Calculated properties

Rb2NiP2 [Cmcm] | r2SCAN | highest zone-centre line's slope with pressure: 5.09 cm⁻¹ per GPa | highest zone-centre line's Grüneisen parameter: 0.24 | highest Raman-active line's slope with pressure: 5.09 cm⁻¹ per GPa | least Grüneisen parameter of a zone-centre line above 50 cm⁻¹: 0.16 | bulk modulus under hydrostatic pressure: 24 GPa | highest vibration at Γ, without the longitudinal shift: 503 cm⁻¹